DFT results

Compound	Space group	Case	Theory	Remark	Result
uncovered In0.5Ga0.5As(110) substrate	-	recoil ejection of As from the surface, kick 25° from the outward normal at a random open azimuth to the As atom, which has 2 As-In and 1 As-Ga bonds to the surface and is outermost, 1.46 nm² cell at 0 K	r²SCAN+rVV10 on r²SCAN geometries	not checked against measurements	frozen-atom removal energy (to take neutral As far away with every atom frozen) 5.38 eV
boron nitride	F-43m	point defect K(B)	DD-RSH-CAM	-	highest stable charge 2 e; lowest stable charge -2 e
reaction Ru(MeCp)2* → Ru(MeCp)* + (MeCp)* on Ru(0001) precovered with 7.5 NH per nm²	-	1.59 nm² cell	r²SCAN+rVV10//rev-vdW-DF2	the same calculation in rev-vdW-DF2 missed its lab check on clean surfaces' barriers; the layer has a lower arrangement that the search missed; the clean surface was searched harder than the layer; DFT didn't follow the whole path; it binds differently on the clean surface; the clean surface's value is doubtful	energy of the transition state less that on the clean surface, both relative to the gas 1.08 eV
hexagonal lanthanum oxide	P-3m1	(Sr(La) + H(i)) complex, charge 0, atom: Sr with 7 O at 2.35 to 2.97 Å and 1 H at 2.36 Å, part of the defect	DFT (r2SCAN)	-	Bader charge of Sr (ground state) 1.55 e
monoclinic HfO2	P21/c	Nb on Hf's site next to Si on Hf's site, net spin 1 μB at charge 0 and 2 μB at charge -1, in a metastable form at charge 0	DFT (r2SCAN)	the host also self-traps holes; such barriers missed their lab check, and real ones can be far lower	classical capture barrier from the configuration-coordinate curves (hole capture at charge -1) 2.46 eV; Marcus capture barrier (hole capture at charge -1) 2.42 eV
gallium arsenide	-	(Se(As) + H(i)) complex, charge +1, spin 1/2, about C3v symmetry, nucleus: Ga with 1 H at 1.69 Å and 3 As at 2.42 Å, 3.45 Å from the atom with the most spin	PBEsol on HSE06 geometries	this charge is never the stable one; the isotropic part lacks core polarization	isotropic ⁶⁹Ga hyperfine coupling a 346 MHz; axial ⁶⁹Ga hyperfine coupling b (A∥ = a + 2b) 71.2 MHz
single Ga atom on freestanding 1H-WS2 monolayer with two adjacent S vacancies in the top S layer	-	where it lands from above	r²SCAN+rVV10	-	Bader charge of Ga 0.37 e; Hirshfeld moment of Ga 0.16 μB; net spin moment 1 μB; shortest Ga-S distance 2.75 Å; shortest Ga-W distance 2.90 Å
an extra Fe atom in organosilicate glass (SiCOH) with two methyl groups to three Si	-	charge -1, Fermi level at mid-gap, mean over cells' lowest sites	DFT (r2SCAN)	not checked against measurements; the glass is a bond-switching model	solution energy (against bulk Fe) 5.35 eV; solution energy (against a free Fe atom) 0.72 eV